Within HSE06+D3, C5N4 [R3c, #161] (+6.75% shear strain between [1-100] and [11-20]) (remark: doubtful) is found to have an average electron effective mass of 2.26 m0. Within TASK, YBiC3N6 [Cm, #8] (remark: doubtful) is found to have an average electron effective mass of 0.69 m0. Within WC, B4P3As [P3m1] is found to have an average electron effective mass of 0.34 m0. ZnGaAlS4 [I-4, #82] (+2.4% biaxial strain in the (001) plane, other dimensions held) was studied in PBEsol+D3(BJ), where its average electron effective mass equals 0.24 m0. BiCrBr6 [C2, #5] was studied in MGGAC, where its average electron effective mass equals 2.04 m0. Within r²SCAN+rVV10, CaPbTl2Se2Cl2 [R3m, #160] is found to have an average electron effective mass of 0.53 m0. Cd3Zn3SSe5 [Cm, #8] was studied in DFT (r2SCAN), where its average electron effective mass equals 0.12 m0. Within GLLB-SC, Ga2F3 [C2/m, #12] (at 8 GPa) is found to have an average electron effective mass of 0.59 m0.